We ran PBEsol on the (11$\bar{2}$0) facet of NiCo$_{2}$Si$_{6}$ in P$\bar{3}$m1, #164 (5.7 Å film) and found that its work function Φ is 4.91 eV.
When Ta2W3N5 in P-6m2 is calculated with PBEsol, the electronic density of states near the Fermi level (within about 0.4 eV) is 0.371 states/eV per atom.
We ran HSE06 on SnCs$_{2}$GeBrCl$_{5}$ in Pmmm, #47 and found that its theoretical band-gap energy is 0.70 eV.
When the (11$\bar{2}$0) facet of Ti$_{2}$Hf$_{2}$C$_{3}$N in R$\bar{3}$m, #166 (7.9 Å film) is calculated with LDA, the electronic density of states near the Fermi level (within about 0.2 eV) is 0.304 states/eV per atom.
We ran PBEsol on W$_{2}$TaC$_{3}$ in P$\bar{6}$m2, #187 (remark: without LO-TO splitting) and found that its highest-frequency Γ mode without LO–TO splitting is 724 cm^-1.
When Mg incorporated on the Cd sublattice in CdPd$_{5}$Se in P4/mmm, #123 (1 in 4) is calculated with PET-OMat-S (machine-learned potential), the substitutional energy is -0.91 eV.
When neutral Mo on the Se site in 2H-MoSe$_{2}$ (24-atom cell) is calculated with r2SCAN+rVV10, the mean radial shift ⟨Δr⟩ of the defect's first neighbours (negative if inward) is -0.059 Å and the maximum host-atom displacement is 0.064 Å.
We ran PBEsol on the (11-20) surface of LaLuO3 in P3m1 (7.5 Å film) and found that its ionisation energy is 4.22 eV.
When substitutional Se on the As site (Se(As)) in Y2AsBr3 in P4/mmm (1 in every 4 substituted) is calculated with LDA, the substitutional energy is -1.79 eV.
When S substituting for F in CaCuF4 in I4/mcm (1 in 16) is calculated with PBE, the cell parameter a is 5.577 Å, the c-axis lattice parameter is 10.57 Å, the mean shortest interatomic distance from the doping site is 2.136 Å and the relative change in volume per atom is 4.233 %.
We ran PBE on Cu substituting for Co (next to 2 Co, 2 Fe, 2 Mn and 6 Ni) in MnFeCo2Ni4 in Pmm2 (25% Cu) and found that its electronic density of states near the Fermi level (within about 0.4 eV) is 0.899 states/eV per atom, its spin polarisation of the electronic states near the Fermi level is -24.38 %, its total spin moment per cell is 20.92 Bohr magnetons and its maximum site-projected spin moment is 3.218 Bohr magnetons.
When P incorporated on the Se sublattice (site 2 of 2) in Zn$_{3}$S$_{2}$Se in Cm, #8 (1 in 6) is calculated with PBE, the substitutional energy is 1.89 eV.